Q: What does r2SCAN+rVV10 with HSE06 band edges give for cubic CaO(100) deposited on monoclinic In₂Ge₂O₇(010)?
A: The valence band lineup (CaO measured from In₂Ge₂O₇) is 1.34 eV and the conduction band lineup (CaO measured from In₂Ge₂O₇) is 2.78 eV.

Q: What does r2SCAN+rVV10 give for monoclinic TaSb₂(201̄) on a rock-salt MgO(100) substrate (remark: this method failed a lab check: work of separation)?
A: The interface separation energy is 0.411 J m⁻².

Task: estimate the r2SCAN+rVV10 result for hexagonal Zr(101̄0) on a cubic CaO(100) substrate.
Answer: closest atomic contact across the interface 2.20 Å and dipole potential step across the interface 3.08 eV

Task: estimate the r2SCAN+rVV10 with HSE06 band edges result for P42/mnm MgF2(100) on Fm-3m CaF2(110).
Answer: valence band lineup (MgF₂ measured from CaF₂) 0.639 eV and conduction band lineup (MgF₂ measured from CaF₂) 0.778 eV